K₂PbMnCl₆ (No. 12)
functional: r2SCAN+U+rVV10
theoretical least direct gap: 3.92 eV
theoretical band gap with spin-orbit coupling: 3.27 eV

Li₃Y₂AlS₆ (No. 12)
functional: HSE06
theoretical least direct gap: 3.25 eV
theoretical band gap with spin-orbit coupling: 2.83 eV

BaPbSiS₄ (No. 11)
functional: r2SCAN+rVV10
theoretical least direct gap: 3.01 eV
theoretical band gap with spin-orbit coupling: 2.54 eV

K₃Zn₂FeF₉ (No. 12)
functional: HSE06
theoretical least direct gap: 3.42 eV